| Crystal | Symmetry | System | Functional | Remark | Result |
|---|---|---|---|---|---|
| hexagonal Fe3LaSi2 | No. 191 | -1.2% equibiaxial strain in (0001) | PBE | doubtful | energy relative to the unstrained cell 2.932 meV/atom |
| Cd3HgS2Se2 | Pmm2 | -0.75% biaxial strain in the (100) plane | Stillinger-Weber (force field) | - | energy relative to the unstrained cell 1.039 meV/atom; mean in-plane stress, positive in tension -0.864 GPa |
| cubic C | No. 227 | +1.5% [001] uniaxial strain | r²SCAN | - | energy relative to the unstrained cell 4.116 meV/atom; uniaxial stress, positive in tension 16.07 GPa |
| tetragonal InN2Y | No. 129 | +0.8% [110] uniaxial strain | PET-MAD-S 1.6+D3(BJ) (machine-learned potential) | - | energy relative to the unstrained cell 0.644 meV/atom; uniaxial stress, positive in tension 1.853 GPa |
| monoclinic PbSi2 | No. 12 | -1.6% equibiaxial strain in (001) | PET-OMat-S (machine-learned potential) | - | energy relative to the unstrained cell 4.029 meV/atom; mean in-plane stress, positive in tension -1.613 GPa |
| fluorite-type CoSi2 | Fm-3m | -0.75% biaxial strain in the (110) plane | GFN1-xTB (tight binding) | - | energy relative to the unstrained cell 1.043 meV/atom; mean in-plane stress, positive in tension -1.781 GPa |
| orthorhombic ordered YRe2Si0.5Ge0.5C | No. 38 | -1.2% equibiaxial strain in (001) | r²SCAN | - | energy relative to the unstrained cell 4.969 meV/atom; mean in-plane stress, positive in tension -4.060 GPa |
| tetragonal AlLaO3 | No. 140 | +1.5% shear deformation between [110] and [001] | PBEsol | - | energy relative to the unstrained cell 0.499 meV/atom; shear stress 1.677 GPa |
| orthorhombic Cl2F2Ti | No. 65 | -1% equibiaxial strain in (010) | rev-vdW-DF2 | - | energy relative to the unstrained cell 2.896 meV/atom; mean in-plane stress, positive in tension -1.731 GPa |
| La2Pd4Ga3Al3 | P6/mmm | +2% biaxial strain in the (10-10) plane | PBEsol | doubtful | energy relative to the unstrained cell 8.717 meV/atom |
| hexagonal MnS | No. 194 | -1.6% [11-20] uniaxial strain | PET-OMat-S (machine-learned potential) | - | energy relative to the unstrained cell 0.961 meV/atom; uniaxial stress, positive in tension -1.463 GPa |
| rhombohedral ordered Cd0.2Mg0.8S0.8Te0.2 | No. 160 | +2% equibiaxial strain in (0001) | PBE | - | energy relative to the unstrained cell 5.328 meV/atom; mean in-plane stress, positive in tension 1.702 GPa |